ZnAgLi₃ (R3m, #160) / r²SCAN / formation enthalpy -0.16 eV atom⁻¹
orthorhombic perovskite calcium titanate / G0W0 from r2SCAN / theoretical G0W0+SOC direct–fundamental gap difference 0.00 eV
CdGaON (Pca21), K on Cd's site / the study of a defect in DD-RSH-CAM (with r2SCAN's lattice and size correction) / deepest defect level from the nearest band edge (DD-RSH-CAM) 0.38 eV
AuInSe2 (I-42m) / HSE06 / theoretical smallest valence-to-conduction band separation at the same k-point 2.72 eV / bandgap calculated with spin–orbit coupling (SOC) 2.22 eV
RuGa₃₅N₃₆ (Cm, #8) / r²SCAN / formation enthalpy -0.59 eV atom⁻¹
antiperovskite InSc₃N / r²SCAN / formation enthalpy -1.27 eV atom⁻¹
PbTe₅O₁₁(100) slab (C2/c, #15) / the study of adsorption in HSE06 (starting from r2SCAN's structures) / HSE06 adsorption energy of OH 2.08 eV
ReY₃C₃(111) slab (Cmcm, #63) / r²SCAN / γ_surf 1.72 J/m^2